DFT results

Formula	Space group	System	Theory	Remark	Result	observed
NbV3O6	R3	-	r²SCAN+U	-	largest atomic moment 1.99 μB; magnetisation 0.22 T; lead of parallel spins over the best other order -120 meV per magnetic atom	-
BeGa2GeN4	I-4	-	Boltzmann equation in r²SCAN+rVV10	-	share of the lattice thermal conductivity that is tunnelling between modes at 300 K by the Boltzmann equation in r2SCAN 0.12 %; ratio of the best direction's lattice thermal conductivity to the worst's at 300 K by the Boltzmann equation in r2SCAN 1.07; lattice thermal conductivity in its worst direction at 300 K by the Boltzmann equation in r2SCAN 74.17 W/(m K); mean width of the phonons, as a share of their frequency, at 300 K by the Boltzmann equation in r2SCAN 0.26 %; mean lattice thermal conductivity in r2SCAN with dispersion forces at 300 K 77.6 W/(m K)	-
La2Bi3Te	P4mm	-	r²SCAN+rVV10	-	volume 32.7 Å³ per atom	-
Co20Os2ZnB6	Fm-3m	-	revTPSS	the magnetic order is undecided	largest atomic moment 1.31 μB; magnetisation 0.76 T; size of the spin polarisation at Fermi level 5 %	-
Ca2Pd2Zn	Immm	(011) surface plane	r2SCAN	-	work function 3.04 eV	-
SbAsS3	P21	-	r²SCAN+rVV10	-	density 3.70 g/cm³; energy above competing phases 26 meV/atom; cohesive energy 3.24 eV/atom	SbAsS3 (getchellite, P21/c): density = 3.92 g/cm³
Cd5Bi2	R-3m	-	r²SCAN+D4, from the Fermi surface	-	mean plasma frequency 6.70 eV	-
MoB4	P63/mmc	-	r²SCAN, with independent particles	-	film's extinction coefficient k at 365 nm 1.80; film's refractive index n at 365 nm 2.89	-